DFT results

RPBE//r2SCAN+rVV10 predicts that the reaction Hf(CF3COO)2* + F* + CF3COOH(g) → Hf(CF3COO)3* + HF(g) at a top Hf atom (originally bonded to 6 F; already out on the surface, 6.3 Å from its lattice site) on fluorinated (-111) facet of m-HfO2 carrying 18.3 F per square nanometre (in a rebuilt form of the surface, 1.31 nm² cell) (remark: not checked against measurements; includes a rearrangement of the surface; the surface has many rebuilt forms, and lower ones may exist; the surface is metastable, as it has a lower form) has a reaction energy of the ligand uptake step of 0.57 eV. ωB97M-V//r2SCAN+rVV10 predicts that the reaction Al(acac)* + F* + Sn(acac)2(g) → Al(acac)2* + SnF(acac)(g) at a top Al atom (originally bonded to 3 F and 3 O) on fluorinated α-Al2O3(0001) with 10.2 F/nm² (in a rebuilt form of the surface, 1.37 nm² cell) (remark: not checked against measurements; crowded by its periodic images; the surface has many rebuilt forms, and lower ones may exist) has a reaction energy of the ligand uptake step of -0.77 eV. rev-vdW-DF2//r2SCAN+rVV10 predicts that the reaction Sn(C2H5)3* + F* + Zn(C2H5)2(g) → Sn(C2H5)4* + ZnF(C2H5)(g) at a top Sn atom (originally bonded to 6 F) on SnF4(001) (1.65 nm² cell) (remark: not checked against measurements; a ligand is more a radical than an anion; a state is an ion pair, not a neutral adsorbed molecule; a state may be metastable; its electronic state is in doubt) has a reaction energy of the ligand uptake step of 1.03 eV. r2SCAN+rVV10 predicts that the reaction Ni(OCH3)* + F* + CH3OH(g) → Ni(OCH3)2* + HF(g) at a top Ni atom (originally bonded to 5 F) on NiF2(110) (1.20 nm² cell) (remark: not checked against measurements) has a reaction energy of the ligand uptake step of 0.16 eV. rev-vdW-DF2//r2SCAN+rVV10 predicts that the reaction Cd* + F* + Ga(NMe2)3(g) → Cd(NMe2)* + GaF(NMe2)2(g) at a top Cd atom (originally bonded to 7 F) on CdF2(111) (1.50 nm² cell) (remark: not checked against measurements; a state may be metastable) has a reaction energy of the ligand uptake step of 0.17 eV. HSE06-D3(BJ)//r2SCAN+rVV10 predicts that the reaction In(dmae)2* + F* + Hdmae(g) → In(dmae)3* + HF(g) (dmae = 2-dimethylaminoethoxide) at a top In atom (originally bonded to 3 O and 3 F) on F-covered bixbyite In2O3(111) with 3.4 F atoms per nm² (1.78 nm² cell) (remark: not checked against measurements; a state may be metastable; crowded by its periodic images) has a reaction energy of the ligand uptake step of 0.05 eV. r2SCAN+rVV10 predicts that the reaction Sc* + CH3CN(g) → Sc(CH3CN)* at a top Sc atom (originally bonded to 5 F) on ScF3(100) at its fivefold site (1.62 nm² cell) (remark: not checked against measurements; includes a rearrangement of the surface) has a reaction energy of the ligand uptake step of -1.55 eV. RPBE//r2SCAN+rVV10 predicts that the reaction HfI3* + F* + HI(g) → HfI4* + HF(g) at the added Hf atom (originally bonded to 6 F) on HfF4(100) with an extra HfF4 formula unit (1.52 nm² cell) (remark: not checked against measurements) has a reaction energy of the ligand uptake step of 0.31 eV. ωB97M-V//r2SCAN+rVV10 predicts that the reaction GaBr* + F* + HBr(g) → GaBr2* + HF(g) at a top Ga atom (originally bonded to 5 F) on GaF3(01-12) at its fivefold site (2.01 nm² cell) (remark: not checked against measurements; a state may be metastable) has a reaction energy of the ligand uptake step of 0.17 eV. r2SCAN+rVV10 gives the reaction Hf(OCH3)3* + F* + Si(CH3)3(OCH3)(g) → Hf(OCH3)4* + SiF(CH3)3(g) at a top Hf atom (originally bonded to 6 F) on HfF4 in amorphous form (1.39 nm² cell) (remark: not checked against measurements; a state may be metastable; one site of one small amorphous model) a reaction energy of the ligand uptake step of -0.04 eV. RPBE//r2SCAN+rVV10 gives the reaction Ga* + Cl* + NH3(g) → Ga(NH2)* + HCl(g) at a top Ga atom (originally bonded to 3 N and 2 Cl) on GaN(0001) with three Cl for every four top Ga atoms (1.05 nm² cell) (remark: not checked against measurements; the polar slab has an unscreened field) a reaction energy of the ligand uptake step of 0.08 eV. ωB97M-V//r2SCAN+rVV10 gives the reaction Sr* + F* + HI(g) → SrI* + HF(g) at a top Sr atom (originally bonded to 7 F) on SrF2(111) (1.29 nm² cell) (remark: not checked against measurements) a reaction energy of the ligand uptake step of -0.29 eV. RPBE//r2SCAN+rVV10 gives the reaction Sn* + F* + CH3SH(g) → Sn(SCH3)* + HF(g) at a top Sn atom (originally bonded to 5 O and 1 F) on fluorinated rutile SnO2(110), with 9.3 F per nm² (1.29 nm² cell) (remark: not checked against measurements; a structure isn't fully relaxed; its electronic state is in doubt; sensitive to the slab's thickness) a reaction energy of the ligand uptake step of 0.13 eV. rev-vdW-DF2//r2SCAN+rVV10 gives the reaction ZrH* + F* + H2(g) → ZrH2* + HF(g) at a top Zr atom (originally bonded to 6 F) on amorphous ZrF4 (1.39 nm² cell) (remark: not checked against measurements; one site of one small amorphous model) a reaction energy of the ligand uptake step of 2.11 eV. r2SCAN+rVV10 predicts that the reaction Ga(dmae)* + Hdmae(g) → Ga(dmae)2* + H* (on O) (dmae = 2-dimethylaminoethoxide) at a top Ga atom (originally bonded to 3 O) on unmodified β-Ga2O3(010) surface (1.37 nm² cell) (remark: not checked against measurements; the surface is metastable, as it has a lower form) has a reaction energy of the ligand uptake step of -3.14 eV. ωB97M-V//r2SCAN+rVV10 gives the reaction MgCl2(CH3CN)* + CH3CN(g) → MgCl2(CH3CN)2* at a top Mg atom (originally bonded to 5 O) on (100)-oriented MgO with a clean surface (1.41 nm² cell) (remark: not checked against measurements; a state may be metastable) a reaction energy of the ligand uptake step of -0.71 eV. ωB97M-V//r2SCAN+rVV10 gives the reaction Li* + N2H4(g) → Li(N2H4)* at a top Li atom (originally bonded to 5 F) on LiF(100) (1.18 nm² cell) (remark: not checked against measurements) a reaction energy of the ligand uptake step of -0.52 eV. rev-vdW-DF2//r2SCAN+rVV10 predicts that the reaction Ba(C2H5)* + F* + C2H6(g) → Ba(C2H5)2* + HF(g) at a top Ba atom (originally bonded to 7 F) on BaF2(111) (1.48 nm² cell) (remark: not checked against measurements) has a reaction energy of the ligand uptake step of 3.20 eV. r2SCAN+rVV10 predicts that the reaction HfI2* + F* + HI(g) → HfI3* + HF(g) at a top Hf atom (originally bonded to 6 F) on HfOF2 in amorphous form (1.39 nm² cell) (remark: not checked against measurements; a state may be metastable; one site of one small amorphous model) has a reaction energy of the ligand uptake step of 0.59 eV. RPBE//r2SCAN+rVV10 predicts that the reaction FeCl2* + F* + HCl(g) → FeCl3* + HF(g) at a top Fe atom (originally bonded to 5 F) on FeF3(01-12) at its fivefold site (1.33 nm² cell) (remark: not checked against measurements; a state may be metastable) has a reaction energy of the ligand uptake step of 0.08 eV.